{"formula": "second transition state in the aqueous cleavage of the Ti-N bond of TiF₃-NHTi(OH)₃ (a cluster model of the oxidised surface of a nitride of Ti) by HF", "case": "3 further explicit waters, etchant at 1 mol/L, a path on which the metal first binds the new group; at this point: Ti-N breaks", "xc": "ωB97M-V/SMD//B3LYP-D4", "Wiberg index of the scissile Ti–N bond to the leaving group": 0.06, "IAO partial charge of the central Ti [e]": 1.66, "intrinsic atomic orbital (IAO) charge of the departing nitrogen [e]": -0.86}